Simulation summary

(001)-oriented orthorhombic PdBa$_4$Te$_5$ surface (Immm) by r²SCAN+rVV10 -> γ$_{surf}$ 0.35 J m⁻²
(001)-oriented orthorhombic Ba$_2$Ge$_2$H surface (Pmmn) by r²SCAN+rVV10 -> γ$_{surf}$ 0.32 J m⁻²